DFT results

We ran vdW-DF3-opt1 on the (11$\bar{2}$0) surface of CdZn$_3$Se$_2$Te$_2$ in No. 160 (t$_{film}$ = 6.3 Å) (remark: doubtful: it includes the strain energy of another functional's geometry) and found that its surface formation energy is 0.43 J/m².
When MnAlSi in No. 129 is calculated with hybrid DFT (HSE06), the near-Fermi-level density of states (DOS, window half-width ≈ 0.2 eV) is 0.296 states/eV per atom, the spin polarization ratio near the Fermi energy is 26.61 % and the largest atomic spin magnetic moment is 2.818 μB.
We ran EV93 on the (100) surface of Hf$_2$Ni$_2$AlSb in No. 122 (t$_{film}$ = 10.5 Å) and found that its workfunction is 3.53 eV.
When a neutral Ge vacancy (site 1 of 2) in HfGe2SiO8 in Pm (48-atom cell) is calculated with hybrid DFT (HSE06), the theoretical width of the largest electronic gap close to E$_F$ is 2.212 eV, the theoretical energy separation between the highest filled and lowest empty states is 0.192 eV, the total magnetization of the cell is 4 μB and the largest atomic spin magnetic moment is 0.722 μB.
When the (110) surface of CsCl-type LiTl (t$_{film}$ = 16.9 Å) is calculated with DFT (r2SCAN), the workfunction is 3.52 eV.
We ran EAM (force field) on the (100) surface of PtNi$_3$ in No. 139 (t$_{film}$ = 5.4 Å) and found that its surface formation energy is 2.30 J/m².
We ran DFT (r2SCAN) on the (001) surface of Si$_3$C in No. 63 (t$_{film}$ = 10.0 Å) and found that its workfunction is 4.75 eV.
When neutral $\mathrm{V_{Al}}$ (site 3 of 3) in Cu$_2$GaAl$_3$ in No. 115 (simulation box of 48 atoms) is calculated with DFT (PBEsol), the near-Fermi-level density of states (DOS, window half-width ≈ 0.4 eV) is 0.337 states/eV per atom.
We ran DFT-LDA on AgPbSeF in No. 129 and found that its theoretical E$_{gap}$ is 1.06 eV.
We ran DFT (r2SCAN) on the (010) surface of Mg$_2$RhNiSb$_2$ in No. 72 (t$_{film}$ = 12.4 Å) and found that its surface formation energy is 0.65 J/m².
We ran hybrid DFT (HSE06) on Cd substituting for Ag in AgNO3 in P21212 (1 in 8) (remark: doubtful: it includes the strain energy of another functional's geometry) and found that its substitution energy E$_{sub}$ is 0.40 eV.
When a thin film exposing the (110) face of Fr$_3$Bi (thickness of about 10 Å, with substitution of the outermost Fr by Li) is calculated with DFT (PBEsol) (remark: doubtful), the near-Fermi-level density of states (DOS, window half-width ≈ 0.2 eV) is 0.658 states/eV per atom.
We ran DFT (r2SCAN) on the (11-20) surface of TiTa2Ru4Al in R-3m (10.9 Å film) and found that its surface formation energy is 2.60 J/m².
When VWFe$_2$ in No. 123 is calculated with DFT (PBEsol), the Θ$_D$ (elastic) is 473.1 K.
We ran hybrid DFT (HSE06) on Ag2Cu3 in P42/m and found that its near-Fermi-level density of states (DOS, window half-width ≈ 0.4 eV) is 0.229 states/eV per atom.
We ran DFT (r2SCAN) on neutral $\mathrm{V_{Sn}}$ in Mg$_2$ScSn in No. 123 (simulation box of 32 atoms) and found that its mean radial displacement of the defect's first coordination shell (positive outward) is -0.004 Å and its maximum atomic displacement in the host lattice is 0.060 Å.
When the (100) surface of cesium tetrafluoroantimonate(III) (CsSbF$_4$) in No. 5 (t$_{film}$ = 11.3 Å) is calculated with hybrid DFT (HSE06), the mean nearest-neighbour (NN) spacing is 2.149 Å, the separation of the film's two opposite outermost atomic planes is 10.19 Å and the shortest interatomic distance is 1.927 Å.
When the (001) surface of K$_2$Na$_2$ThO$_4$ in No. 12 (t$_{film}$ = 14.2 Å) is calculated with r2SCAN+D3(BJ)-ATM, the ionisation energy is 2.81 eV.
We ran hybrid DFT (HSE06) on Cd substituting for Ga (site 1 of 5) in Ga5AlN5As in P3m1 (1 in 20) (remark: doubtful: it includes the strain energy of another functional's geometry) and found that its substitution energy E$_{sub}$ is 1.65 eV.
When the (010) surface of Mg$_4$La$_2$PtAg in No. 38 (t$_{film}$ = 6.6 Å) is calculated with hybrid DFT (HSE06), the workfunction is 3.17 eV.
We ran DFT (r2SCAN) on a neutral Mg-on-Ag antisite in BaMgAgGa in R3m (32-atom cell) and found that its near-Fermi-level density of states (DOS, window half-width ≈ 0.4 eV) is 0.595 states/eV per atom.
We ran DFT (PBEsol) on CuGa$_3$P$_2$Se$_2$ in No. 115 and found that its elastic constant C$_{13}$ is 60.12 GPa, its elastic constant C$_{33}$ is 113.5 GPa, its elastic constant C$_{44}$ is 50.75 GPa and its ν$_{VRH}$ is 0.282.
We ran r2SCAN+SOC on the (100) surface of TaIr2Cu in I4/mmm (4.0 Å film) and found that its workfunction is 5.05 eV.
We ran BLYP on the (11-20) surface of BaTiH4 in R-3m (3.4 Å film) (remark: doubtful: it includes the strain energy of another functional's geometry) and found that its surface formation energy is 0.02 J/m².